Simulation summary

Within r²SCAN+rVV10, the band of the wag of BH2 bonded to Ge and Si (mixed with the Ge-B stretch of BH2 bonded to Ge and Si; bend of SiH bonded to B and two Si; the lower in wavenumber of 2 such; one mode per cell) at the reacting site after the step BH3(g) → BH2* + H* (at the two atoms of one dimer (bare Si and bare Ge)) on otherwise H-passivated Si(001)-(2×1) surface (2.4 nm² cell) (remark: not checked against measurements; this method's intensities are noisy on Si and Ge, and weak ones by twofold or more; the product may have lower forms) is found to have an infrared intensity (per cell, field normal to the surface) of 0.4 km/mol. The band of the bend of OH bonded to Si (mixed with the antisymmetric Si-O stretch of OH bonded to Si; the 3rd highest in wavenumber of 4 such; one mode per cell) at the reacting site before the step O-H* + HfCl4 → O-HfCl3* + HCl on amorphous SiO₂ slab bearing 4.1 OH per square nanometer of surface (1.5 nm² cell) was studied in rev-vdW-DF2 (remark: not checked against measurements; one small patch, and a learned potential made the glass), where its infrared intensity (per cell, field normal to the surface) equals 13 km/mol.